Simulation summary

According to HSE06, a neutral Hf vacancy (next to 2 S and 4 Se) in a sheet of HfSSe (36-atom cell, from the pure elements) (remark: doubtful: it includes the strain energy of another functional's geometry) has a formation energy E_f of 7.1 eV.